Simulation summary

With r²SCAN-D4//ωB97X-D3(BJ), we obtain for the gas-phase silylation Zn(C2H5)2 + SiHCl3 → Zn(SiCl3)(C2H5) + C2H6 (remark: not checked against measurements) a ΔH of reaction at 298 K of -58.4 kJ mol⁻¹. Calculations on the gas-phase conversion of SiCl4 to SiH3SiCl3 via silylation by Si2H6 with release of SiH3Cl with PW6B95-D3(BJ)//ωB97X-D3(BJ) (remark: not checked against measurements) yield a ΔH of reaction at 298 K of -3.3 kJ mol⁻¹. Calculations on the gas-phase ligand exchange Mo(CH2CHCH2)Cp(CO)2 + SiH2Cl2 → MoCpCl(CO)2 + SiH2ClCH2CHCH2 with ωB97M-V//ωB97X-D3(BJ) (remark: not checked against measurements) yield a ΔH of reaction at 298 K of 99.9 kJ mol⁻¹, a reaction free energy ΔG at 100 °C and 1 bar of 83.7 kJ mol⁻¹, a reaction free energy ΔG at 200 °C and 1 bar of 80.1 kJ mol⁻¹, a reaction free energy ΔG at 300 °C and 1 bar of 76.7 kJ mol⁻¹ and a reaction free energy ΔG at 400 °C and 1 bar of 73.4 kJ mol⁻¹. With PBE0-D3(BJ), we obtain for the gas-phase reaction Sc(NEtMe)3 → Sc(NHMe)(NEtMe)2 + C2H4 (remark: not checked against measurements) an enthalpy change of the reaction at 298 K of 95.5 kJ mol⁻¹ and a ΔS_rxn at 298 K and 1 bar of 175 J/(mol K). Calculations on the gas-phase reaction Al(CH3)2Cp → Al(CH2)Cp + CH4 with rev-vdW-DF2//PBE0-D3(BJ) (remark: not checked against measurements) yield a molar reaction enthalpy at 298 K of 212.0 kJ mol⁻¹. With r²SCAN+rVV10//PBE0-D3(BJ), we obtain for the gas-phase reaction Si3H8 → SiH3SiH2 + SiH3 (remark: not checked against measurements) a molar reaction enthalpy at 298 K of 290.4 kJ mol⁻¹. Calculations on the vapor-phase ligand metathesis of CuI with Zn(C2H5)2 giving Cu(C2H5) and Zn(C2H5)I with PBE0-D3(BJ)//ωB97X-D3(BJ) (remark: not checked against measurements) yield a ΔH of reaction at 298 K of 1.9 kJ mol⁻¹. Calculations on the gas-phase reaction Si(NEt2)(OMe)3 → SiH(OMe)3 + EtN=CHMe with r²SCAN-D4//PBE0-D3(BJ) (remark: not checked against measurements) yield an enthalpy change of the reaction at 298 K of 145.1 kJ mol⁻¹. Calculations on the gas-phase abstraction SiH2Cl2 + H → SiHCl2 + H2 with PW6B95-D3(BJ)//ωB97X-D3(BJ) yield a ΔH of reaction at 298 K of -55.7 kJ mol⁻¹. With CCSD(T)//ωB97X-D3(BJ), we obtain for the gas-phase reaction HfI4 + SiCl(OSiH3)3 → HfClI3 + SiI(OSiH3)3 (second reactant: a molecular model of a chloride; surface modeled: silica) (remark: not checked against measurements) a ΔH of reaction at 298 K of 9.6 kJ mol⁻¹. With CCSD(T)//ωB97X-D3(BJ), we obtain for the gas-phase conversion of WOCl4 to WO(SiHCl2)Cl3 via silylation by SiH2Cl2 with release of HCl (remark: not checked against measurements) a ΔH of reaction at 298 K of 62.6 kJ mol⁻¹. With CCSD(T)//PBE0-D3(BJ), we obtain for the gas-phase reaction Al(CH3CH(CH3)O)(N(CH3)2)2 → Al(N(CH3)2)2(CH3CHO) + CH3 (remark: not checked against measurements) a molar reaction enthalpy at 298 K of 356.0 kJ mol⁻¹. With PBE0-D3(BJ), we obtain for the gas-phase reaction CH3NH2 → CH2NH2 + H (remark: not checked against measurements) a molar reaction enthalpy at 298 K of 370.0 kJ mol⁻¹ and a ΔS_rxn (298 K, 1 bar) of 117 J/(mol K). Calculations on the gas-phase insertion reaction of SiF2 with SiH2Cl2 giving SiH2ClSiClF2 with PBE0-D3(BJ)//ωB97X-D3(BJ) yield a ΔH of reaction at 298 K of -143.8 kJ mol⁻¹. With CCSD(T)//PBE0-D3(BJ), we obtain for the gas-phase reaction Bi(NMe2)3 + H2O → Bi(NMe2)2(OH) + HNMe2 (remark: not checked against measurements) an enthalpy change of the reaction at 298 K of -21.0 kJ mol⁻¹. With ωB97M(2)//PBE0-D3(BJ), we obtain for the gas-phase reaction Ta(NEt2)5 + NH3 → Ta(NH2)(NEt2)4 + HNEt2 (remark: not checked against measurements) an enthalpy change of the reaction at 298 K of -3.6 kJ mol⁻¹. With r²SCAN-D4//ωB97X-D3(BJ), we obtain for the gas-phase abstraction Nb(CH3O)5 + H → Nb(CH3O)4(HCHO) + H2 (remark: the same calculation in ωB97M-V missed its lab check on transition metals' reaction enthalpies) a ΔH of reaction at 298 K of -65.1 kJ mol⁻¹. With r²SCAN-D4//ωB97X-D3(BJ), we obtain for the abstraction reaction Ga(CH3)3 + CH3 → Ga(CH2)(CH3)2 + CH4 in the gas phase a ΔH of reaction at 298 K of -22.2 kJ mol⁻¹. With ωB97M-V//ωB97X-D3(BJ), we obtain for the gas-phase proton-transfer reaction SiCl4 + H2O → SiCl3OH + HCl a ΔH of reaction at 298 K of -21.8 kJ mol⁻¹, a reaction free energy ΔG at 100 °C and 1 bar of -28.7 kJ mol⁻¹, a reaction free energy ΔG at 200 °C and 1 bar of -30.6 kJ mol⁻¹, a reaction free energy ΔG at 300 °C and 1 bar of -32.6 kJ mol⁻¹ and a reaction free energy ΔG at 400 °C and 1 bar of -34.7 kJ mol⁻¹. Calculations on the gas-phase reaction Al(CH3CH(CH3)O)Cl2 → Al(CH3)Cl2 + CH3CHO with optB88-vdW//PBE0-D3(BJ) (remark: not checked against measurements) yield a molar reaction enthalpy at 298 K of 148.9 kJ mol⁻¹. Calculations on the gas-phase reaction Al(acac)Cl2 → AlCl2 + acac (acac: acetylacetonate) with r²SCAN-D4//PBE0-D3(BJ) (remark: not checked against measurements) yield a molar reaction enthalpy at 298 K of 572.5 kJ mol⁻¹. Calculations on the gas-phase reaction AsH2(OEt) → AsH2(OH) + C2H4 with CCSD(T)//PBE0-D3(BJ) (remark: not checked against measurements) yield an enthalpy change of the reaction at 298 K of 64.9 kJ mol⁻¹. With PBE0-D3(BJ), we obtain for the gas-phase reaction Ru(acac)3 + NH3 → Ru(NH2)(acac)2 + Hacac (acac: acetylacetonato) (remark: not checked against measurements) an enthalpy change of the reaction at 298 K of 121.2 kJ mol⁻¹ and a ΔS_rxn at 298 K and 1 bar of 59 J/(mol K). With r²SCAN-D4//PBE0-D3(BJ), we obtain for the gas-phase reaction CH3NHCN → CH2NCN + H2 (remark: not checked against measurements) a molar reaction enthalpy at 298 K of 123.8 kJ mol⁻¹.